First-principles data

Mg₂HfPb (space group P4/mmm), [100], [001] shear strain component = +4.5%
functional: r2SCAN meta-GGA
density of states within about 0.2 eV of the Fermi energy: 0.413 states/eV per atom
average vF: 6.328 10⁵ m/s
total energy per atom referenced to zero strain: 6.829 meV atom⁻¹
σ_shear: 2.224 GPa

ZrHf₂S (space group Cmcm)
functional: DFT (PBEsol)
remark: without LO-TO splitting
highest optical phonon frequency at Γ: 298 1/cm

HfTaSeTe3 (space group Pm), -2% biaxial strain in the (001) plane
functional: rVV10
volume per atom: 27.5 Å^3/atom

WMo₂TiSe₈ (space group P3m1)
functional: r2SCAN+D3(BJ)
remark: without LO-TO splitting
highest optical phonon frequency at Γ: 351 1/cm